Computed values

formula  symmetry  case  method  avg. distance from Ni to its 11 NNs [Å]
orthorhombic Ag2CuNi  #35  2:2 superlattice  GGA-PBEsol  2.599